First-principles data

GeSb₂STe₃ [R3m] | DFT-HSE06 (remark: doubtful: the gap is so narrow that the bands may be crossed or inverted) | theoretical smallest direct gap 0.046 eV
InGa5P3As3 [P31m], (10-10) surface, 18.1 Å film | HSE06@PBE | theoretical smallest direct gap 1.588 eV